| Crystal | Space group | Case | Method | Remark | Result |
|---|---|---|---|---|---|
| SiO2(101) (α-cristobalite, 4.9 single silanols/nm²) | - | band of the C-C stretch of CH bonded to two C and Hf (mixed with the bend of CH bonded to two C and Hf; the higher in wavenumber of 2 such; 4 modes per cell) at the reacting site before the step O-Hf(C5H5)2Cl* + H2O → O-Hf(C5H5)2(OH)* + HCl (earlier: HfCp2Cl2 binds at O-H and loses Cl as HCl), cell area 1.6 nm² | r2SCAN+rVV10 | not checked against measurements | IR intensity per cell with the field normal to the surface 1.2 km/mol |
| gaseous difluorocarbene (CF2) | - | C atom (bonded to 2 F), free molecule | all-electron r2SCAN ΔSCF on r2SCAN+rVV10 geometries | - | C 1s core-level shift with respect to C bound to 4 H atoms in gaseous CH4 7.33 eV |
| ZnO in the P63mc structure containing 5.9×10²⁰ scandium impurities per cubic centimeter on 1.39% of the zinc lattice positions | - | neutral dopants arranged periodically, fixed undoped r2SCAN cell, without spin-orbit interaction | LAK on r2SCAN geometries | the same calculation in HSE06 missed its lab check | optical effective mass for E ∥ c (pure host, rigid bands, equal electron count) 0.389 mₑ; m_opt,⊥c (undoped host, RBA, matched electron concentration) 0.403 mₑ |
| interstitial Fe near the interface of Si4O5N2 on Si(001) | - | 0.2 Å into the Si from interface 2, bonded to 1 N + 4 Si at charge +2, bonded to 1 N + 5 Si at charge -1 | HSE06 | one site in one model; one charge is only metastable | E_t − E_v (+1/0), Si 1.15 eV; E_C − E_t (+1/0, Si) -0.03 eV; ε(+1/0) − E_VBM, a-Si4O5N2 3.36 eV; depth of the (+1/0) defect level below the conduction band edge of amorphous Si4O5N2 2.64 eV |
| theta-Al2O3 | - | Al-site vacancy next to an interstitial H atom, charge 0, spin 1, on the Al site with 4 O at a mean 1.77 Å, about C1 symmetry, nucleus: Al with 6 O at 1.85 to 2.02 Å, 1.9 Å from the atom with the most spin, mean of 2 alike | DD-PBE0 on HSE06 geometries | the isotropic part lacks core polarization | ²⁷Al Fermi contact coupling A_iso -12.1 MHz; axial part b of the aluminum-27 hyperfine interaction (A∥ = A_iso + 2b) 0.58 MHz |
| Al1 Ni1 | Pm-3m | S randomly substituted for Al, Al-site fraction 6%, overall site fraction 2.8/100 | LDA on PBEsol geometries | - | electronic density of states at the Fermi energy, N(E_F) 0.39 states/(eV atom) |
| vitreous GeSe2 | - | reaction Se-Se + CH3OH → Se-OCH3 + H-Se of one molecule with one Se-Se bond, one bond chosen as typical (2.34 Å), attacked Se coordinated by 1 Se and 1 Ge, leaving Se by 1 Se and 1 Ge, angle to the bond 98° | r2SCAN+rVV10 | barely checked against measurements; a learned potential made the glass; other bonds change too; probably about 0.2 eV too low, to judge by coupled cluster on molecules; counted from a lower form of the glass | reaction barrier measured from the free molecule and the empty glass 1.75 eV |
| ordered Hf0.5Zr0.5O2 | Pc | substitutional Ti on the Hf site next to an interstitial H atom, polar orthorhombic phase, Hf and Zr in alternate (001) planes, charge 0, spin 1/2, about C1 symmetry, nucleus: O with 1 Hf at 2.03 Å, 1 Zr at 2.12 Å, 1 H at 2.14 Å and 1 Ti at 2.15 Å, 2.15 Å from the atom with the most spin | HSE06 | - | Fermi contact hyperfine coupling a_iso of ¹⁷O 2.49 MHz; A_dip(¹⁷O) (A∥ = A_iso + 2A_dip) -1.39 MHz; nuclear quadrupole coupling constant of ¹⁷O 1.68 MHz; η_Q 0.51; local spin population from Voronoi analysis 0.009 electrons; PAW-sphere p spin population of the atom -0.001 electrons |